When Na2MgF4 (#55) is calculated with r²SCAN, the volume is 11.7 Å³/atom.
When CuNbI6 (#10) is calculated with r2SCAN+rVV10, the density is 5.32 g/cm³, the energy above competing phases is 31 meV/atom and the cohesive energy is 2.87 eV/atom.
When LiRuWO6 (#113) (transition: Néel) is calculated with r2SCAN+U fit to orders, the Curie-Weiss temperature by the fit to orders is -816 K, the magnon bandwidth by the fit to orders is 64 meV and the magnon speed by the fit to orders is 16.5 km/s.
When K2TcBr6 (#14) is calculated with r2SCAN+rVV10, the calculated least direct gap is 1.96 eV.